WS2, sheet, -1% biaxial strain in its plane by PET-OMat-S (machine-learned potential) → total energy per atom referenced to zero strain 3.078 meV per atom, average in-plane stress (tensile positive) -1.708 N/m
tetragonal MoB, -3% uniaxial strain along [001] by MACE-MPA-0 (machine-learned potential) → total energy per atom referenced to zero strain 11.87 meV per atom, uniaxial stress σ (positive in tension) -12.43 GPa
Hg3ZnS2Te2 (P3m1), +1.2% biaxial strain in the (0001) plane by LDA → total energy per atom referenced to zero strain 1.936 meV per atom, mean in-plane normal stress in the tension-positive convention 1.089 GPa
IrSiP (Pmn21), +1.5% biaxial strain in the (010) plane by r2SCAN → total energy per atom referenced to zero strain 7.614 meV per atom, mean in-plane normal stress in the tension-positive convention 5.277 GPa
LaAuO2 (Pnnm), +0.5% biaxial strain in the (010) plane by PBEsol → total energy per atom referenced to zero strain 0.395 meV per atom, mean in-plane normal stress in the tension-positive convention 0.814 GPa
α-HgS, -0.75% biaxial strain in the (11-20) plane by SevenNet-0+D3(BJ) (machine-learned potential) → total energy per atom referenced to zero strain 0.433 meV per atom, mean in-plane normal stress in the tension-positive convention -0.391 GPa
Al6GaP4As3 (R3m), -0.8% biaxial strain in the (0001) plane by PET-MAD-S 1.6 (machine-learned potential) → total energy per atom referenced to zero strain 1.517 meV per atom, mean in-plane normal stress in the tension-positive convention -1.407 GPa
CrCo3S4 (P-43m), +1% biaxial strain in the (001) plane by PET-OMat-S (machine-learned potential) → total energy per atom referenced to zero strain 1.361 meV per atom, mean in-plane normal stress in the tension-positive convention 1.232 GPa
PtNi7 (P-6m2), +2.4% biaxial strain in the (0001) plane by MEAM (force field) → total energy per atom referenced to zero strain 15.11 meV per atom, mean in-plane normal stress in the tension-positive convention 8.207 GPa
Ni2Ge (P63/mmc), -1.6% uniaxial strain along [11-20] by PET-OMAD-S (machine-learned potential) → total energy per atom referenced to zero strain 1.020 meV per atom, uniaxial stress σ (positive in tension) -1.733 GPa
Co2RuNi2Al5 (P4mm), -4.5% uniaxial strain along [001], other dimensions held by SevenNet-l3i5 (machine-learned potential) → total energy per atom referenced to zero strain 20.23 meV per atom, uniaxial stress σ (positive in tension) -12.38 GPa
Cs2UO2Cl4 (C2/m), +2.25% biaxial strain in the (001) plane, other dimensions held by r2SCAN+D4 → total energy per atom referenced to zero strain 3.132 meV per atom, mean in-plane normal stress in the tension-positive convention 0.715 GPa
Pd5Cu4 (I4/mmm), +2% biaxial strain in the (100) plane by PET-MAD-S 1.6 (machine-learned potential) → total energy per atom referenced to zero strain 7.313 meV per atom, mean in-plane normal stress in the tension-positive convention 4.294 GPa
2H-YCuO2 (P63/mmc), +2.4% biaxial strain in the (10-10) plane by r2SCAN → total energy per atom referenced to zero strain 13.45 meV per atom, mean in-plane normal stress in the tension-positive convention 5.892 GPa
CdBiAsO5 (P-1), -3% biaxial strain in the (001) plane by r2SCAN → total energy per atom referenced to zero strain 10.99 meV per atom, mean in-plane normal stress in the tension-positive convention -3.985 GPa
RuCu3Al6 (P3m1), +1.2% shear strain between [1-100] and [0001] by PET-MAD-S 1.6 (machine-learned potential) → total energy per atom referenced to zero strain 0.505 meV per atom, shearing stress 0.887 GPa
LiLuNiPb (F-43m), +1% biaxial strain in the (001) plane by MS-B86bl → total energy per atom referenced to zero strain 1.281 meV per atom, mean in-plane normal stress in the tension-positive convention 1.602 GPa
Ba2LaIrO6 (C2/m), -0.5% biaxial strain in the (001) plane by CHGNet 0.3.0 (machine-learned potential) → total energy per atom referenced to zero strain 0.192 meV per atom, mean in-plane normal stress in the tension-positive convention -0.384 GPa
Mn2CoSi3 (Cmmm), +3% uniaxial strain along [100] by r2SCAN (remark: doubtful) → total energy per atom referenced to zero strain 9.376 meV per atom
θ-Al2Cu (I4/mcm), -2.25% uniaxial strain along [100], other dimensions held by PET-OMAD-S (machine-learned potential) → total energy per atom referenced to zero strain 3.558 meV per atom, uniaxial stress σ (positive in tension) -3.579 GPa
TiMoAs2 (Pmc21), -1% uniaxial strain along [001] by PET-OMat-S (machine-learned potential) → total energy per atom referenced to zero strain 0.845 meV per atom, uniaxial stress σ (positive in tension) -1.640 GPa
SrAg2AuGa4 (I4/mmm), +1.2% uniaxial strain along [001] by PET-OMat-S (machine-learned potential) (remark: doubtful: it relaxed to a cell whose proportions differ from the given one's by over 8%) → total energy per atom referenced to zero strain 0.392 meV per atom, uniaxial stress σ (positive in tension) 0.480 GPa
Hf4NbC4 (I4/m), -1% biaxial strain in the (001) plane by PET-MAD-S 1.6 (machine-learned potential) → total energy per atom referenced to zero strain 3.971 meV per atom, mean in-plane normal stress in the tension-positive convention -4.862 GPa
ScIn3AlN5 (Imm2), +2% biaxial strain in the (001) plane by r2SCAN+SOC → total energy per atom referenced to zero strain 4.703 meV per atom, mean in-plane normal stress in the tension-positive convention 2.599 GPa